First-principles data

## BaGaAsO (space group P63mc)
DFT (r2SCAN) results
remark: signs depend on the cell's orientation
electro-optic tensor element r33: 1.46 pm/V
electro-optic tensor element r51: 0.86 pm/V
electro-optic tensor element r13: -0.11 pm/V

## Al1 In1 Se2 Te2 Zn1 (space group P1, #1)
r²SCAN and r²SCAN+rVV10 results
remark: signs depend on the cell's orientation
electro-optic tensor element r43: 0.66 pm/V
electro-optic tensor element r23: -0.64 pm/V
electro-optic tensor element r32: 0.60 pm/V
electro-optic tensor element r51: 0.58 pm/V
electro-optic tensor element r31: 0.55 pm/V
electro-optic tensor element r22: 0.55 pm/V

## lead tetraborate (space group Pmn21, #31)
DFT (r2SCAN) results
remark: signs depend on the cell's orientation
electro-optic tensor element r13: 2.45 pm/V
electro-optic tensor element r33: 2.40 pm/V
electro-optic tensor element r42: 2.20 pm/V
electro-optic tensor element r23: 1.90 pm/V
electro-optic tensor element r51: 1.19 pm/V

## Ca4DyO(BO3)3 (space group Cm)
DFT (r2SCAN) results
remark: signs depend on the cell's orientation
electro-optic tensor element r62: -1.44 pm/V
electro-optic tensor element r33: 1.04 pm/V
electro-optic tensor element r21: -1.02 pm/V
electro-optic tensor element r42: -1.02 pm/V
electro-optic tensor element r31: 0.99 pm/V
electro-optic tensor element r11: 0.93 pm/V

## LaCu2ScO2Se2 (space group P4mm)
DFT (r2SCAN) results
remark: signs depend on the cell's orientation
electro-optic tensor element r51: 10.2 pm/V
electro-optic tensor element r13: 1.76 pm/V
electro-optic tensor element r33: 1.37 pm/V

## B8 O1 (space group Cm, #8)
DFT (r2SCAN) results
remark: signs depend on the cell's orientation
electro-optic tensor element r21: 0.22 pm/V
electro-optic tensor element r11: -0.09 pm/V
electro-optic tensor element r51: 0.01 pm/V
electro-optic tensor element r13: -0.01 pm/V

## Zn3InGaO6 (space group R3m)
DFT (r2SCAN) results
remark: signs depend on the cell's orientation
electro-optic tensor element r33: 1.28 pm/V
electro-optic tensor element r13: 0.13 pm/V
electro-optic tensor element r51: -0.13 pm/V
electro-optic tensor element r22: -0.12 pm/V

## K2HAsO4·6H2O (space group Cc, #9)
DFT (r2SCAN) results
remark: signs depend on the cell's orientation
electro-optic tensor element r51: 1.34 pm/V
electro-optic tensor element r31: 1.22 pm/V
electro-optic tensor element r33: -1.09 pm/V
electro-optic tensor element r13: 1.07 pm/V
electro-optic tensor element r23: 0.85 pm/V
electro-optic tensor element r53: 0.71 pm/V

## AgIn5Se8 (space group P-42m)
r²SCAN and r²SCAN+rVV10 results
remark: signs depend on the cell's orientation
electro-optic tensor element r41: 4.96 pm/V
electro-optic tensor element r63: 4.85 pm/V

## Ge2 S3 Se1 (space group Cm, #8)
r²SCAN and r²SCAN+rVV10 results
remark: signs depend on the cell's orientation
electro-optic tensor element r11: -0.51 pm/V
electro-optic tensor element r23: -0.28 pm/V
electro-optic tensor element r33: 0.27 pm/V
electro-optic tensor element r42: -0.23 pm/V
electro-optic tensor element r53: -0.12 pm/V
electro-optic tensor element r51: 0.11 pm/V

## Cu4 Te4 Ti1 (space group I-42m, #121)
DFT (r2SCAN) results
remark: signs depend on the cell's orientation
electro-optic tensor element r63: 3.76 pm/V
electro-optic tensor element r41: 3.34 pm/V

## Ag3 F7 Ge1 (space group Cm, #8)
DFT (r2SCAN) results
remark: signs depend on the cell's orientation
electro-optic tensor element r31: 6.44 pm/V
electro-optic tensor element r33: -3.25 pm/V
electro-optic tensor element r13: -2.09 pm/V
electro-optic tensor element r51: -2.08 pm/V
electro-optic tensor element r53: 2.01 pm/V
electro-optic tensor element r23: 0.85 pm/V

## Li1 P5 (space group Pna21, #33)
DFT (r2SCAN) results
remark: signs depend on the cell's orientation
electro-optic tensor element r33: -1.51 pm/V
electro-optic tensor element r42: 0.86 pm/V
electro-optic tensor element r51: 0.35 pm/V
electro-optic tensor element r23: -0.18 pm/V
electro-optic tensor element r13: -0.11 pm/V

## Ba2 In1 S5 Sc1 (space group Cmc21, #36)
r²SCAN and r²SCAN+rVV10 results
remark: signs depend on the cell's orientation
electro-optic tensor element r13: 1.92 pm/V
electro-optic tensor element r51: 1.89 pm/V
electro-optic tensor element r42: -1.57 pm/V
electro-optic tensor element r23: -0.59 pm/V
electro-optic tensor element r33: -0.30 pm/V

## C4H12BKO12Sr (space group P1, #1)
r²SCAN and r²SCAN+rVV10 results
remark: signs depend on the cell's orientation
electro-optic tensor element r33: -0.82 pm/V
electro-optic tensor element r13: -0.67 pm/V
electro-optic tensor element r22: 0.66 pm/V
electro-optic tensor element r43: -0.47 pm/V
electro-optic tensor element r12: -0.42 pm/V
electro-optic tensor element r41: 0.39 pm/V

## Al1 Ga1 Sb2 (space group P-4m2, #115)
r²SCAN and r²SCAN+rVV10 results
remark: signs depend on the cell's orientation
electro-optic tensor element r51: 3.39 pm/V
electro-optic tensor element r13: 3.37 pm/V

## Bi6 O16 P2 Zr1 (space group C2, #5)
DFT (r2SCAN) results
remark: signs depend on the cell's orientation
electro-optic tensor element r43: 3.49 pm/V
electro-optic tensor element r61: 2.48 pm/V
electro-optic tensor element r32: 1.81 pm/V
electro-optic tensor element r12: 1.14 pm/V
electro-optic tensor element r22: 0.94 pm/V
electro-optic tensor element r52: -0.37 pm/V

## B3 Ba5 Cl1 O9 (space group C2221, #20)
DFT (r2SCAN) results
remark: signs depend on the cell's orientation
electro-optic tensor element r63: -0.14 pm/V
electro-optic tensor element r52: 0.05 pm/V
electro-optic tensor element r41: -0.03 pm/V

## O1 P1 Sb1 Sr4 (space group I4mm, #107)
r²SCAN and r²SCAN+rVV10 results
remark: signs depend on the cell's orientation
electro-optic tensor element r13: 1.70 pm/V
electro-optic tensor element r33: -1.21 pm/V
electro-optic tensor element r51: 1.08 pm/V

## As4 Mg1 Si2 Zn1 (space group I-4, #82)
DFT (r2SCAN) results
remark: signs depend on the cell's orientation
electro-optic tensor element r63: -2.86 pm/V
electro-optic tensor element r41: -2.66 pm/V
electro-optic tensor element r13: -0.04 pm/V
electro-optic tensor element r51: -0.01 pm/V

## N6 W1 Zr3 (space group Cmc21, #36)
DFT (r2SCAN) results
remark: signs depend on the cell's orientation
electro-optic tensor element r23: -3.81 pm/V
electro-optic tensor element r33: 3.36 pm/V
electro-optic tensor element r42: -2.03 pm/V
electro-optic tensor element r13: -1.35 pm/V
electro-optic tensor element r51: -1.05 pm/V

## As2 O6 Ti1 Zn1 (space group Cm, #8)
DFT (r2SCAN) results
remark: signs depend on the cell's orientation
electro-optic tensor element r33: -7.62 pm/V
electro-optic tensor element r11: 4.17 pm/V
electro-optic tensor element r62: -2.17 pm/V
electro-optic tensor element r21: -1.01 pm/V
electro-optic tensor element r51: -0.98 pm/V
electro-optic tensor element r13: 0.29 pm/V

## Be1 Cd1 Se2 (space group Pmc21, #26)
DFT (r2SCAN) results
remark: signs depend on the cell's orientation
electro-optic tensor element r33: -2.34 pm/V
electro-optic tensor element r23: 1.61 pm/V
electro-optic tensor element r42: 1.20 pm/V
electro-optic tensor element r51: 0.81 pm/V
electro-optic tensor element r13: 0.28 pm/V

## Sr4Al6O12Se (space group I-43m)
DFT (r2SCAN) results
remark: signs depend on the cell's orientation
electro-optic tensor element r41: 1.06 pm/V

## As1 In3 Te4 Zn1 (space group P1, #1)
r²SCAN and r²SCAN+rVV10 results
remark: signs depend on the cell's orientation
electro-optic tensor element r53: -4.46 pm/V
electro-optic tensor element r31: -4.29 pm/V
electro-optic tensor element r62: 3.76 pm/V
electro-optic tensor element r21: 3.60 pm/V
electro-optic tensor element r63: -3.14 pm/V
electro-optic tensor element r41: -2.97 pm/V

## Na1 Nb1 S6 (space group Cc, #9)
DFT (r2SCAN) results
remark: signs depend on the cell's orientation
electro-optic tensor element r11: -1.77 pm/V
electro-optic tensor element r23: 1.33 pm/V
electro-optic tensor element r42: 0.72 pm/V
electro-optic tensor element r53: -0.53 pm/V
electro-optic tensor element r62: 0.32 pm/V
electro-optic tensor element r31: -0.32 pm/V

## Al1 Cu2 Ga1 S2 Se2 (space group C2, #5)
DFT (r2SCAN) results
remark: signs depend on the cell's orientation
electro-optic tensor element r52: 0.26 pm/V
electro-optic tensor element r63: 0.20 pm/V

## BiInO3 (space group Pna21)
DFT (r2SCAN) results
remark: signs depend on the cell's orientation
electro-optic tensor element r33: 9.72 pm/V
electro-optic tensor element r13: 2.36 pm/V
electro-optic tensor element r51: 2.25 pm/V
electro-optic tensor element r23: 2.00 pm/V
electro-optic tensor element r42: -0.42 pm/V

## O8 Si1 Zr3 (space group I-42m, #121)
DFT (r2SCAN) results
remark: signs depend on the cell's orientation
electro-optic tensor element r41: -2.92 pm/V
electro-optic tensor element r63: -1.85 pm/V

## HfZr3O8 (space group P1)
DFT (r2SCAN) results
remark: signs depend on the cell's orientation
electro-optic tensor element r32: 8.50 pm/V
electro-optic tensor element r22: -7.87 pm/V
electro-optic tensor element r12: 2.72 pm/V
electro-optic tensor element r43: 2.12 pm/V
electro-optic tensor element r61: 1.33 pm/V
electro-optic tensor element r33: -0.33 pm/V

## calcium dialuminate (space group Pmn21, #31)
DFT (r2SCAN) results
remark: signs depend on the cell's orientation
electro-optic tensor element r33: 4.51 pm/V
electro-optic tensor element r51: 1.20 pm/V
electro-optic tensor element r23: 0.80 pm/V
electro-optic tensor element r13: 0.59 pm/V
electro-optic tensor element r42: -0.12 pm/V

## SrWN3 (space group P1)
DFT (r2SCAN) results
remark: signs depend on the cell's orientation
electro-optic tensor element r11: -10.7 pm/V
electro-optic tensor element r33: 9.61 pm/V
electro-optic tensor element r13: 5.21 pm/V
electro-optic tensor element r51: 4.90 pm/V
electro-optic tensor element r32: 3.31 pm/V
electro-optic tensor element r53: 2.70 pm/V